r2SCAN+rVV10 predicts that C2H2 adsorbed on the clean Mo(110) surface (molecularly adsorbed at 0.89 per nm²) (remark: some Bader basins are ill defined) has a Q_Bader(adsorbate), net of -1.23 e.

rev-vdW-DF2 gives atomic fluorine adsorbed on the Al-terminated (100) surface of RuAl with 5.6 preadsorbed CH3 per nm² (in-plane cell area 1.07 nm²) an adsorbate net charge from Bader charge analysis of -0.89 e, a work function shift upon adsorption of 0.35 eV and a wavenumber of the stiffest harmonic adsorbate mode of 556 1/cm.

rev-vdW-DF2 gives adsorbed Al(CH2CHCH2)(N(CH3)2) on IrAl(110) with Al/Ir termination an adsorbate net charge from Bader charge analysis of 0.43 e, a work function change upon adsorption at one adsorbate per 1.02 nm² of -1.18 eV and a wavenumber of the stiffest harmonic adsorbate mode of 3077 1/cm.

r2SCAN+rVV10 gives GeEt4 adsorbed on bare Cu(111) (molecularly adsorbed at 0.67 per nm²) a Q_Bader(adsorbate), net of -0.03 e and a Δφ upon adsorption of -0.57 eV.

r2SCAN+rVV10 predicts that AlMe2Cl adsorbed on bare Ge(111), with adatoms and rest atoms (2×2) (molecularly adsorbed at 0.60 per nm²) has a Q_Bader(adsorbate), net of -0.04 e and a VL shift upon adsorption of 0.44 eV.

rev-vdW-DF2 gives Ru(Me-amd)2(CO)2 adsorbed on Ru(0001) precovered with 12.6 Si per nm² (1.59 nm² cell, Me-amd: N,N'-dimethylacetamidinate) (remark: the surface itself rearranges; an adsorbed state may be short-lived; the layer has a lower arrangement that the search missed; the search may have missed a lower arrangement of the layer) an adsorbate net charge from Bader charge analysis of -0.01 e, a work function shift upon adsorption of -0.55 eV and a wavenumber of the stiffest harmonic adsorbate mode of 3055 1/cm.

r2SCAN+rVV10 gives tricarbonyl(2,3-dimethylbutadiene)ruthenium adsorbed on bare W(110) (molecularly adsorbed at 0.88 per nm²) (remark: at best metastable, as a reacted form is lower in r2SCAN+rVV10) a Q_Bader(adsorbate), net of -3.25 e and a Δφ upon adsorption of -0.94 eV.

r2SCAN+rVV10 predicts that GeF4 adsorbate on a hydroxylated α-Al2O3(0001) surface with a bridging OH coverage of 15.3 per nm² (molecularly adsorbed at 0.73 per nm²) has a Q_Bader(adsorbate), net of -0.22 e and a VL shift upon adsorption of 1.10 eV.